Computed values

Q: What does r²SCAN+D3(BJ) give for Cl substituting for Br in a sheet of Sr2SeBr2 (1 in 14) (remark: doubtful)?
A: The electron affinity is 3.07 eV.

Q: What does DFT-LDA give for a Cl4 Fe1 K1(001) slab in P2<sub>1</sub>/c, No. 14 (9.7 Å slab) (remark: doubtful: it includes the strain energy of another functional's geometry)?
A: The surface energy is 0.11 J/m².